{"compound": "freestanding ZrO₂ membrane with (1̄11) faces and 6 cation layers, derived from the monoclinic P21/c polymorph", "system": "2 H₂O adsorbed per face, 2 Gd for Zr and 1 O vacancy per 44 Å² cell, dopants in the second cation layer", "method": "one-shot HSE06 on r2SCAN+rVV10 orbitals and geometries", "remark": "the same calculation in r2SCAN+rVV10 missed its lab check", "seg. energy w.r.t. mid-slab (favorable if negative) [eV per Gd]": -0.252}